First-principles data

Formula	Space group	Case	Functional	Remark	me* [m_e]
C₂H₄O₂SSe	Pc	-	HSE06+D3	-	1.08
Br₅Ca₄Sb	C2/m	-1.5% uniaxial strain along [010]	DFT (r2SCAN)	-	0.47
Cs2Rb2HgSb2	R-3m	-	PBEsol+D3	-	0.27
C₄H₅ClN₂O₄	P2₁/c	-	r2SCAN+D3(BJ)	doubtful	6.31
MgCd4Zn2Te7	Imm2	+1% uniaxial strain along [100]	DFT (r2SCAN)	-	0.11
As₂O₃	R3m	-	DFT (LDA)	doubtful: it relaxed to a cell whose proportions differ from the given one's by over 8%	0.42
MgO₃Si	P2₁/c	+2% biaxial strain in the (100) plane	optB86b-vdW	-	0.44
BiIn₅Se₉	Cm	-	r2SCAN+D3(BJ)	-	0.40
O₃Sn₂Zn	P2₁/m	-	vdW-DF-C09	doubtful	0.86
Li₃NbO₈	I4̄2m	-	DFT (r2SCAN)	-	0.85
Zn4SiGeO8	C2/m	-	DFT-PBEsol	-	0.26
Al₃As₄In₄P₃	R3m	at 3 GPa	DFT (r2SCAN)	doubtful	0.37